compound  case  functional  remark  C44 [GPa]  C55 [GPa]  C66 [GPa]
Hf₀.₅Zr₀.₅O₂:Sr (Pca2₁, 6.25% cation-site substitution, 3.12% of O sites vacant for charge balance)  single-domain (001) epitaxial film at +2% in-plane biaxial strain, single Hf₁₅Zr₁₅Sr₂O₆₂ SQS, 1 ∥ long axis, 3 ∥ polarization defined relative to the fluorite phase  r²SCAN  not checked against measurements  76  48  76
La,V-codoped polar orthorhombic ZrO₂ (Pca2₁) with 3.12% La and 3.12% V on the cation sites  0 GPa, Zr₃₀LaVO₆₄ quasirandom supercell, single configuration, single domain, 1-axis on the long axis, 3-axis on the polarization vector as defined from cubic fluorite  LDA  not checked against measurements  79  79  113
Hf₀.₅Zr₀.₅O₂:Na (Pca2₁, 6.25% cation-site substitution, 4.69% of O sites vacant for charge balance)  0 GPa, Hf₁₅Zr₁₅Na₂O₆₁ quasirandom supercell, single configuration, single domain, 1-axis on the long axis, 3-axis on the polarization vector as defined from cubic fluorite  PBEsol  not checked against measurements  62  62  81
Sc,W-codoped polar orthorhombic Hf₀.₅Zr₀.₅O₂ (Pca2₁) with 12.5% Sc and 6.25% W on the cation sites  0 GPa, Hf₁₃Zr₁₃Sc₄W₂O₆₄ quasirandom supercell, single configuration, single domain, 1-axis on the long axis, 3-axis on the polarization vector as defined from cubic fluorite  r²SCAN  not checked against measurements  85  72  112
Al,P-codoped polar orthorhombic HfO₂ (Pca2₁) with 3.12% Al and 3.12% P on the cation sites  0 GPa, Hf₃₀AlPO₆₄ quasirandom supercell, single configuration, single domain, 1-axis on the long axis, 3-axis on the polarization vector as defined from cubic fluorite  r²SCAN  not checked against measurements; a more distorted form of the stress-free polar phase is lower  83  67  109
polar orthorhombic (Pca21) Hf0.75Zr0.25O2 with Sc on 12.5% of the cation sites and compensating vacancies on 3.12% of the O sites  stress-free, one quasi-random Hf21Zr7Sc4O62 cell, single domain, axis 1 the long one and 3 along the polarization as counted from fluorite  HSE06  not checked against measurements  75  56  93
polar o-HfO₂ with 12.5% of the cations replaced by La, placed by filling adjacent cation planes normal to its b axis in turn, and 3.12% of the O sites vacant for compensation  stress-free Hf₂₈La₄O₆₂ cell, monodomain, 1 = long axis, 3 = polarization direction with fluorite as the nonpolar reference  r²SCAN  not checked against measurements  84  68  95
Hf₀.₅Zr₀.₅O₂:Mg (Pca2₁, 6.25% cation-site substitution, 3.12% of O sites vacant for charge balance)  single-domain (111) epitaxial film at -2% in-plane biaxial strain, single Hf₁₅Zr₁₅Mg₂O₆₂ SQS, 1 ∥ long axis, 3 ∥ polarization defined relative to the fluorite phase  LDA  not checked against measurements  75  84  100
polar orthorhombic Hf₀.₅Zr₀.₅O₂ (Pca2₁) with N on 3.12% of anion sites, charge-compensated by vacancies on 1.56% of O sites  single-domain (111) epitaxial film at +2% in-plane biaxial strain, single Hf₁₆Zr₁₆O₆₁N₂ SQS, 1 ∥ long axis, 3 ∥ polarization defined relative to the fluorite phase  PBEsol  not checked against measurements  76  65  101
polar orthorhombic (Pca21) Hf0.75Zr0.25O2 with Al on 6.25% of the cation sites and compensating vacancies on 1.56% of the O sites  stress-free, one quasi-random Hf23Zr7Al2O63 cell, single domain, axis 1 the long one and 3 along the polarization as counted from fluorite  r2SCAN+rVV10  not checked against measurements  74  61  104
Zn,W-codoped polar orthorhombic Hf₀.₅Zr₀.₅O₂ (Pca2₁) with 3.12% Zn and 3.12% W on the cation sites  0 GPa, Hf₁₅Zr₁₅ZnWO₆₄ quasirandom supercell, single configuration, single domain, 1-axis on the long axis, 3-axis on the polarization vector as defined from cubic fluorite  HSE06  not checked against measurements  88  78  114